compound; symmetry; case; experiment; functional; calculated bandgap energy [eV]
(11-20) CdHgTe2 surface; No. 160; 9.2 Å slab; -; DFT (PBEsol); 0.94
ZrSnN2Cl2; No. 12; -; -; optB88-vdW; 1.06
TiTaSiGe; Cm; -; -; DFT (PBEsol); 0.00
zinc-blende GaP; -; -; band gap 2.26 eV (cubic, 300 K); PBEsol+D3(BJ); 1.49
(010) Pt2SSe2Te surface; No. 8; 7.6 Å slab; -; DFT (PBEsol); 0.00
InAlO3; P63/mmc; (10-10) surface, 11.3 Å film; -; PBE+D3; 1.33
wolframite-type ScTaO4; P2/c; -; -; DFT (PBE); 4.14
AlBN2; No. 26; -; -; AM05; 3.96